Simulation summary

[r2SCAN] monoclinic TlIn3S5 (C2/m): calculated band gap = 2.13 eV
[r2SCAN+U] rhombohedral CuCoO3 (R-3), evaluated at temperature T = 600 K: median mean free path (MFP) of heat-conducting phonons = 43 nm, κ-weighted median phonon speed = 4.1 km/s, median lifetime of the phonons responsible for heat conduction = 8.6 ps
[r2SCAN] La3CoGaS7 (P63) (remark: without LO-TO splitting): highest phonon wavenumber at q = 0 (without LO–TO splitting) = 379 1/cm
[r2SCAN+SOC] BaSn2O3 (Imma), holes (remark: The undoped crystal's own electrons and holes change the coefficient by 10 μV/K or more up to 10¹⁸ per cm³ at 900 K, and the second set's often at heavier doping and lower temperature too. Those values hang on the gap, and on giving electrons and holes the same relaxation time. r2SCAN usually makes a gap too narrow. HSE06 gives these bands a gap of 1.28 eV): absolute Seebeck coefficient S(T = 600 K) at doping level N = 1e+18 cm⁻³ = 582 μV/K, absolute Seebeck coefficient S(T = 600 K) at doping level N = 1e+19 cm⁻³ = 386 μV/K, absolute Seebeck coefficient S(T = 600 K) at doping level N = 1e+20 cm⁻³ = 199 μV/K, absolute Seebeck coefficient S(T = 600 K) at doping level N = 1e+21 cm⁻³ = 53 μV/K
[r2SCAN] orthorhombic sodium monophosphide (P212121): elastic modulus c11 = 59.7 GPa, elastic modulus c12 = 20.6 GPa, elastic modulus c13 = 19.9 GPa, elastic modulus c22 = 48.9 GPa, elastic modulus c23 = 15.7 GPa, elastic modulus c33 = 51.0 GPa
[r2SCAN+SOC] M-fergusonite samarium orthoniobate, electrons: absolute Seebeck coefficient S(T = 600 K) at doping level N = 1e+18 cm⁻³ = -749 μV/K, absolute Seebeck coefficient S(T = 600 K) at doping level N = 1e+19 cm⁻³ = -551 μV/K, absolute Seebeck coefficient S(T = 600 K) at doping level N = 1e+20 cm⁻³ = -354 μV/K, absolute Seebeck coefficient S(T = 600 K) at doping level N = 1e+21 cm⁻³ = -169 μV/K
[r2SCAN] Ti3Rh2In3 (P-62m): dimensionless electron–phonon coupling (EPC) strength λ = 0.28, share of the total EPC constant due to the three lowest-frequency phonon branches = 13 %, superconducting transition temperature = 0.00 K, Tc^aniso = 0.00 K, renormalized Sommerfeld coefficient γ0(1 + λep) = 9.5 mJ/(K² mol of formula units), Fermi-level density of states g(EF) summed over spin = 0.39 per eV per atom
[r2SCAN+rVV10] cubic Tl3NbS4 (I-43m) (remark: has imaginary modes): phonon ω_min (imaginary modes negative) = -6 1/cm, maximum phonon wavenumber = 438 1/cm, frequency of the uppermost LO branch as q → 0 = 438 1/cm
[r2SCAN+U] orthorhombic Y2CrSbO7 (Imma), evaluated at temperature T = 600 K: frequency ω at which the normalized cumulative κL of 100 nm grains reaches 50% = 84 1/cm, frequency ω at which the normalized cumulative κL of 100 nm grains reaches 90% = 414 1/cm
[r2SCAN and HSE06] orthorhombic AgP2O6 (Cmcm): largest ωLO among the polar modes = 1312 1/cm
[r2SCAN] orthorhombic Sc3Ge2S (Immm): ħω_max = 35 meV
[r2SCAN+rVV10 and HSE06] C6H8N2NiO4S (Cmcm): static dielectric constant ε0 = 4.9
[r2SCAN] Heusler YPd2Pb: vibrational free energy F_vib at T = 50 K = 14 meV per atom, vibrational free energy F_vib at T = 100 K = 5 meV per atom, vibrational free energy F_vib at T = 200 K = -29 meV per atom, vibrational free energy F_vib at T = 298 K = -75 meV per atom, vibrational free energy F_vib at T = 600 K = -260 meV per atom, vibrational free energy F_vib at T = 1000 K = -565 meV per atom
[r2SCAN+rVV10] RbGdSe2 (R-3m): specific isochoric heat capacity cv at T = 298 K = 0.242 J/(g K)
[r2SCAN] trigonal BiTiRuO6 (P312), evaluated at temperature T = 300 K: cubic-to-harmonic force ratio in percent at classical thermal displacements = 15, four-phonon scattering as a percentage of all scattering of heat-carrying phonons = 15, percentage contribution of tunneling to thermal conductivity = 16
[HSE06] triclinic MnTiV2O6 (P1): ε∞ = 5.44, refractive index = 2.33, double refraction = 0.116, sub-bandgap reflectance = 0.160, αel = 15.0 Å³ per formula unit
[r2SCAN+SOC] orthorhombic AgNbO(SeO3)2 (Cmcm) (remark: The holes are so heavy that they may hop rather than move in bands, which the calculation assumes): intrinsic thermopower at 900 K with a scattering rate proportional to the density of states = -958 μV/K
[r2SCAN] YBi2O4I (P4/mmm), at 300 K: frequency ω at which the normalized cumulative κL reaches 50% = 71 1/cm, frequency ω at which the normalized cumulative κL reaches 90% = 270 1/cm
[r2SCAN+SOC] tetragonal BaZnTiSe4 (P4/nbm), holes: absolute Seebeck coefficient S(T = 900 K) at doping level N = 1e+18 cm⁻³ = 698 μV/K, absolute Seebeck coefficient S(T = 900 K) at doping level N = 1e+19 cm⁻³ = 500 μV/K, absolute Seebeck coefficient S(T = 900 K) at doping level N = 1e+20 cm⁻³ = 304 μV/K, absolute Seebeck coefficient S(T = 900 K) at doping level N = 1e+21 cm⁻³ = 122 μV/K
[r2SCAN+SOC] Ag2InGaTe4 (I-4) (remark: The undoped crystal's own electrons and holes change the coefficient by 10 μV/K or more up to 10¹⁸ per cm³ at 600 K and up to 10¹⁹ at 900 K, and the second set's often at heavier doping and lower temperature too. Those values hang on the gap, and on giving electrons and holes the same relaxation time. r2SCAN usually makes a gap too narrow. HSE06 gives these bands a gap of 0.93 eV): Seebeck coefficient along a at zero doping and T = 300 K = -672 μV/K, Seebeck coefficient along a at zero doping and T = 600 K = -323 μV/K, Seebeck coefficient along a at zero doping and T = 900 K = -208 μV/K, thermopower S (undoped, c direction, 300 K) = -566 μV/K, thermopower S (undoped, c direction, 600 K) = -312 μV/K, thermopower S (undoped, c direction, 900 K) = -201 μV/K
[HSE06+SOC] tetragonal Sr2AlO3F (P4/nmm), electrons: peak thermoelectric power factor per relaxation time at 600 K for a thermopower magnitude of 100 μV/K or more = 7.5 ×10¹⁰ W/(m K² s), peak thermoelectric power factor per relaxation time at 900 K for a thermopower magnitude of 100 μV/K or more = 15 ×10¹⁰ W/(m K² s)
[HSE06+SOC] tetragonal MgGa2SnN4 (I-42m), electrons: absolute Seebeck coefficient S(T = 300 K) at doping level N = 1e+18 cm⁻³ = -278 μV/K, absolute Seebeck coefficient S(T = 300 K) at doping level N = 1e+19 cm⁻³ = -109 μV/K, absolute Seebeck coefficient S(T = 300 K) at doping level N = 1e+20 cm⁻³ = -29 μV/K
[r2SCAN] hexagonal ScZn3P3 (P63/mmc): strongest IR peak position = 241 1/cm, integrated molar absorption coefficient of the strongest IR band = 3257 km/mol, total IR intensity = 5461 km/mol, largest ωLO among the polar modes = 398 1/cm
[r2SCAN+rVV10] monoclinic LaCuSe2 (P2/m): rms displacement of La along the a axis at 298 K = 0.109 angstrom, u_rms(La) along b at 298 K = 0.082 angstrom, 298 K rms displacement ⟨u_c²⟩^(1/2) of lanthanum atoms = 0.092 angstrom, rms displacement of Cu along the a axis at 298 K = 0.109 angstrom, u_rms(Cu) along b at 298 K = 0.127 angstrom, 298 K rms displacement ⟨u_c²⟩^(1/2) of copper atoms = 0.144 angstrom
[r2SCAN] trigonal Mg2ZnAs2 (P3m1) (remark: signs depend on the cell's orientation): NLO coefficient d33 = 28.7 pm/V, NLO coefficient d22 = 10.8 pm/V, NLO coefficient d31 = 2.64 pm/V
[r2SCAN] beta-Ca2SiO4 (P21/c): specific isochoric heat capacity cv at T = 298 K = 0.735 J/(g K)
[r2SCAN+SOC] Ag2HgSnTe2Se2 (Fmm2), holes (remark: The undoped crystal's own electrons and holes change the coefficient by 10 μV/K or more up to 10¹⁹ per cm³ at 300 K, up to 10²⁰ at 600 K and up to 10²⁰ at 900 K, and the second set's often at heavier doping and lower temperature too. Those values, of which some even have their sign reversed, hang on the overlap, and on giving electrons and holes the same relaxation time. r2SCAN can close a real gap. HSE06 gives these bands a gap of 0.12 eV): absolute Seebeck coefficient S(T = 900 K) at doping level N = 1e+18 cm⁻³ = -36 μV/K, absolute Seebeck coefficient S(T = 900 K) at doping level N = 1e+19 cm⁻³ = -21 μV/K, absolute Seebeck coefficient S(T = 900 K) at doping level N = 1e+20 cm⁻³ = 114 μV/K, absolute Seebeck coefficient S(T = 900 K) at doping level N = 1e+21 cm⁻³ = 120 μV/K
[r2SCAN] monoclinic Sr2HfSnO6 (P21/c): rms displacement of Sn along the a axis at 298 K = 0.052 angstrom, u_rms(Sn) along b at 298 K = 0.051 angstrom, 298 K rms displacement ⟨u_c²⟩^(1/2) of tin atoms = 0.051 angstrom, rms displacement of O along the a axis at 298 K = 0.084 angstrom, u_rms(O) along b at 298 K = 0.089 angstrom, 298 K rms displacement ⟨u_c²⟩^(1/2) of oxygen atoms = 0.085 angstrom
[r2SCAN] rhombohedral Ca2BiInO6 (R-3) (remark: without LO-TO splitting): highest phonon wavenumber at q = 0 (without LO–TO splitting) = 658 1/cm
[r2SCAN] trigonal Sr3TiGe2O9 (P-3m1), evaluated at temperature T = 300 K: cubic-to-harmonic force ratio in percent at classical thermal displacements = 14, four-phonon scattering as a percentage of all scattering of heat-carrying phonons = 10, percentage contribution of tunneling to thermal conductivity = 12
[r2SCAN] orthorhombic YPS (Pnma), evaluated at temperature T = 600 K: median mean free path (MFP) of heat-conducting phonons = 12 nm, κ-weighted median phonon speed = 3.0 km/s, median lifetime of the phonons responsible for heat conduction = 3.7 ps
[HSE06] perovskite NdRhO3 (Pnma): ε∞ = 6.39, refractive index = 2.53, double refraction = 0.089, sub-bandgap reflectance = 0.188, αel = 9.34 Å³ per formula unit